Calculations on PrNi2Bi2 (space group P4/nmm, No. 129) with r²SCAN yield a ΔH_f of -0.4 eV per atom.

With r2SCAN+rVV10, we obtain for MoNi3 (space group Pmmn) a net magnetization of 0.0 μB/atom.

Calculations on FeGe (space group Pnma, No. 62) with r²SCAN (remark: another defect is cheaper) yield a minimum anti-site pair energy of 2.06 eV.

Calculations on the (100) face of cubic perovskite CsMgF3 with r²SCAN yield a surface energy per unit area of 0.4 J/m2.

With r2SCAN+rVV10, we obtain for PrRh2Zn9 (space group I41/amd, No. 141) an elastic shear modulus of 41 GPa and an E of 109 GPa.

With HSE, we obtain for InAsTe3 (space group R3m, No. 160) a theoretical E_g (direct) of 1.42 eV and a theoretical energy gap including spin-orbit interaction of 0.77 eV.

With r2SCAN+rVV10, we obtain for Mg3MoN4 (space group Pmn21, No. 31) a crystallographic density D_x of 3.68 g/cm³, an energy relative to competing phases of -62 meV per atom and a cohesive energy of 4.86 eV per atom.

Calculations on HgGa4Sb4Te (space group Cm, No. 8) with r2SCAN+rVV10 yield a net magnetization of 0.0 μB/atom.

With r2SCAN+rVV10, we obtain for AgMgGaTe3 (space group Cm, No. 8) a ΔH_f of -0.5 eV per atom.

With r²SCAN, we obtain for K3BiO4 (space group P-1, No. 2) a ΔH_f of -1.4 eV per atom.

Calculations on Sr7In3N2 (space group Cmmm, No. 65) with r²SCAN yield a net magnetization of 0.0 μB/atom.

With r²SCAN, we obtain for the (11-20) face of ScNi6Ge4 (space group R-3m, No. 166) a surface energy per unit area of 1.4 J/m2.

With r²SCAN, we obtain for the (010) face of Ba2BiGa11O20 (space group Cm, No. 8) a surface energy per unit area of 1.4 J/m2.

With r²SCAN, we obtain for the (100) face of Hf2Al3 (space group Fdd2, No. 43) (remark: on (100), next to Hf) a CH4 dissociation barrier starting from the gas-phase molecule at the r2SCAN level of 0.497 eV, a ΔE‡_diss(CH4*, r²SCAN) of 0.79 eV and a transition-state (TS) energy for CH4 splitting at the r2SCAN level of 0.50 eV.

With r²SCAN, we obtain for the (104) surface of Ti3Al5 (space group P4/mmm) a work function Φ of 4.2 eV.

Calculations on Cd3BeS4 (space group P-43m, No. 215) with the study of doping limits (r2SCAN+rVV10, against HSE06's band edges) yield a p-type dopability limit above the valence band edge of 0.11 eV.